compound & space group & system & theory & remark & gallium-69 contact hyperfine constant [MHz] & b(⁶⁹Ga) (axial hf term, A∥ = a + 2b) [MHz] \\
\hline
wurtzite GaN & P63mc & vacancy of Ga next to a vacancy of N, charge +2, spin 1, about Cs symmetry, nucleus: Ga with 4 N at 1.93 to 1.94 Å, 1.93 Å from the atom with the most spin, mean of 2 alike & PBEsol on HSE06 geometries & the isotropic part lacks core polarization & -39.9 & 2.07 \\